| Crystal | Symmetry | Case | Functional | Result |
|---|---|---|---|---|
| Ni12AlAgCu2 | P-1 | - | HSE12 | density of states within about 0.4 eV of the Fermi level 0.191 states/eV per atom; spin polarisation near the Fermi level 7.09 %; largest spin moment on one atom 0.966 μB |
| PdNiY$_2$As$_2$ | Pmc2$_1$, #26 | uniaxial strain ∥ [010]: +0.8% | PBEsol | density of states within about 0.4 eV of the Fermi level 0.372 states/eV per atom; energy relative to the unstrained cell 0.338 meV/atom; uniaxial stress, positive in tension 0.977 GPa |
| Sn$_2$InAu$_9$ | P$\bar{6}$m2, #187 | - | LDA | density of states within about 0.4 eV of the Fermi level 0.320 states/eV per atom |
| Ni$_2$UGe$_2$ | I4/mmm, #139 | +2% equibiaxial strain in (100) | HSE06 | density of states within about 0.4 eV of the Fermi level 0.424 states/eV per atom; largest spin moment on one atom 2.087 μB |
| Hf4Ag3PdCu4 | Pmm2 | - | HSE06 | density of states within about 0.4 eV of the Fermi level 0.328 states/eV per atom |
| MnB$_4$ (manganese tetraboride) | Immm, #71 | FM configuration | LDA | density of states within about 0.4 eV of the Fermi level 0.219 states/eV per atom; spin polarisation near the Fermi level 3.25 %; largest spin moment on one atom 0.454 μB |
| Ba4Ir4Ga2SiGe | I4mm | - | r2SCAN+SOC | density of states within about 0.4 eV of the Fermi level 0.537 states/eV per atom |
| InNiZrLi | P$\bar{4}$3m, #215 | - | HISS+SOC | density of states within about 0.4 eV of the Fermi level 0.199 states/eV per atom |
| Ta$_2$Si$_5$C$_4$Ge$_3$ | R3m, #160 | under an applied pressure of 1 GPa | vdW-DF2 | density of states within about 0.4 eV of the Fermi level 0.387 states/eV per atom |
| TiP$_4$ | Cmmm, #65 | - | rVV10 | density of states within about 0.4 eV of the Fermi level 0.472 states/eV per atom; shear modulus (Hill average) 63.91 GPa; Young's modulus (Hill average) 156.8 GPa; highest zone-centre vibration of the computed cell 398.1 cm⁻¹; Poisson's ratio (Hill average) 0.227 |
| Pu3Ga | P4mm | - | PBEsol | density of states within about 0.4 eV of the Fermi level 2.471 states/eV per atom; shear modulus (Hill average) 32.49 GPa; Young's modulus (Hill average) 87.21 GPa; elastic constant C11 202.0 GPa; elastic constant C12 47.32 GPa; elastic constant C13 75.70 GPa |
| CoCu$_2$S$_3$ | Pmmn, #59 | +1% [001] uniaxial strain, lateral dimensions fixed | PBEsol | density of states within about 0.4 eV of the Fermi level 0.677 states/eV per atom; energy relative to the unstrained cell 0.386 meV/atom; uniaxial stress, positive in tension 0.819 GPa |
| Al$_9$Cu$_4$Ni$_2$ | P$\bar{3}$m1, #164 | under an applied pressure of 5 GPa | PBEsol | density of states within about 0.4 eV of the Fermi level 0.228 states/eV per atom |
| SnPb$_5$S$_5$Te | P3m1, #156 | biaxially strained by -1.5% in the (0001) plane, cell otherwise fixed | r2SCAN+rVV10 | density of states within about 0.4 eV of the Fermi level 0.055 states/eV per atom; energy relative to the unstrained cell 3.965 meV/atom; mean in-plane stress, positive in tension -1.425 GPa |
| PtCoMg$_4$Ba$_2$ | Pm, #6 | - | r2SCAN | density of states within about 0.4 eV of the Fermi level 0.578 states/eV per atom; spin polarisation near the Fermi level -6.82 %; largest spin moment on one atom 1.811 μB; energy relative to the Amm2 order with 67% unlike pairs 5.049 meV/atom |
| LaZn3O4 | Pm-3n | - | r2SCAN+D3(BJ) | density of states within about 0.4 eV of the Fermi level 0.170 states/eV per atom |